Calculated properties

[r2SCAN+rVV10] polar orthorhombic (Pca21) Hf₀.₅Zr₀.₅O₂ with Ga on 18.8% of the cation sites and compensating vacancies on 4.69% of the O sites, zero pressure, single Hf₁₃Zr₁₃Ga₆O₆₁ SQS realization, lowest switching path found with all atoms free to move independently, 32 f.u. (remark: not checked against measurements): switching barrier = 76.5 meV per formula unit
[HSE06 on r2SCAN+rVV10 geometries] ZrO₂ (polar orthorhombic, No. 29) doped with In and Ta on 12.5% and 12.5% of the cation sites respectively, mechanically free, single SQS configuration Zr₂₄In₄Ta₄O₆₄, uniform polarization flip, spacer layers turn polar and polar layers turn into spacers (remark: not checked against measurements; may be too low, as this method's own top may lie elsewhere; another path to the same state is lower): switching barrier = 20.6 meV per formula unit
[r2SCAN+rVV10] ZrO₂ (Pca2₁) doped with Ti at 12.5% of the cation sublattice, zero pressure, single Zr₂₈Ti₄O₆₄ SQS realization, lowest switching path found with all atoms free to move independently, 32 f.u. (remark: not checked against measurements): switching barrier = 16.4 meV per formula unit
[DFT (LDA)] calcium- and hafnium-codoped wurtzite Al₀.₆₇Sc₀.₃₃N, with 2.08% and 2.08% of cation sites occupied, respectively, stress-free, one Al₃₀Sc₁₆HfCaN₄₈ SQS, homogeneous ferroelectric reversal along the path through the layered-hexagonal nonpolar reference (remark: not checked against measurements): switching barrier = 42.4 meV per formula unit, energy of the reversed state relative to the start, with the dopants left in place = 7.6 meV per formula unit, spontaneous polarization (half the charge switched along c) = 104.0 μC/cm²
[DFT (LDA)] wurtzite Ga0.75Sc0.25N with O on 12.5% of the anion sites and compensating vacancies on 4.17% of the cation sites, stress-free, one quasi-random Ga34Sc12N42O6 cell, uniform polarization reversal through the layered hexagonal structure (remark: not checked against measurements): switching barrier = 221.5 meV per formula unit, energy of the reversed state relative to the start, with the dopants left in place = 6.8 meV per formula unit
[r2SCAN+rVV10] Pca2₁ HfO₂ with 3.12% Y on cation sites and 1.56% F on anion sites, zero pressure, single Hf₃₁YO₆₃F SQS realization, uniform (no nucleation or domain walls) switching via Pbcm with through-plane O displacement past the cations (remark: not checked against measurements): switching barrier = 164.2 meV per formula unit, energy of the reversed state relative to the start, with the dopants left in place = -0.1 meV per formula unit, spontaneous polarization (half the charge switched along c) = 67.1 μC/cm²
[r2SCAN+rVV10] magnesium- and molybdenum-codoped wurtzite AlN, with 12.5% and 4.17% of cation sites occupied, respectively, stress-free, one Al₄₀Mg₆Mo₂N₄₈ SQS, homogeneous ferroelectric reversal along the path through the layered-hexagonal nonpolar reference (remark: not checked against measurements): switching barrier = 136.3 meV per formula unit, energy of the reversed state relative to the start, with the dopants left in place = 2.6 meV per formula unit, spontaneous polarization (half the charge switched along c) = 126.2 μC/cm²
[DFT (LDA)] polar orthorhombic (Pca21) HfO2 with Ba on 3.12% of the cation sites and compensating vacancies on 1.56% of the O sites, (111) film at -1% biaxial strain, one quasi-random Hf31BaO63 cell, uniform polarization reversal with oxygen crossing the cation planes, through Pbcm (remark: not checked against measurements): switching barrier = 148.0 meV per formula unit, energy of the reversed state relative to the start, with the dopants left in place = -2.7 meV per formula unit, spontaneous polarization (half the charge switched along c) = 63.3 μC/cm²
[DFT (r2SCAN)] charge-compensated W-doped polar orthorhombic HfO₂ (Pca2_1) with W on 12.5% and vacancies on 6.25% of the cation sites, mechanically free, single SQS configuration Hf₂₆W₄O₆₄, uniform polarization flip, spacer layers turn polar and polar layers turn into spacers (remark: not checked against measurements): switching barrier = 13.3 meV per formula unit, energy of the reversed state relative to the start, with the dopants left in place = 2.3 meV per formula unit, spontaneous polarization (half the charge switched along c) = 38.5 μC/cm²
[DFT (r2SCAN)] o-HfO₂ (Pca2₁, polar) with 1.56% of O sites vacant and uncompensated, Hf₃₂O₆₃ cell relaxed to zero stress, P reversal in 32 f.u., lowest-energy path obtained with no constraints imposed (remark: not checked against measurements; a path that begins at a vacancy wasn't tried): switching barrier = 65.3 meV per formula unit
[DFT (r2SCAN)] wurtzite GaN doped with 33.3% Y on the cation sites, (0001) film biaxially strained by -3%, one Ga₃₂Y₁₆N₄₈ SQS, P reversal in 48 f.u., lowest path found, path unconstrained (remark: not checked against measurements): switching barrier = 42.6 meV per formula unit
[DFT (PBEsol)] wurtzite GaN doped with 25% Dy on the cation sites, zero pressure, single Ga₃₆Dy₁₂N₄₈ SQS realization, lowest switching path found with all atoms free to move independently, 48 f.u. (remark: not checked against measurements): switching barrier = 85.6 meV per formula unit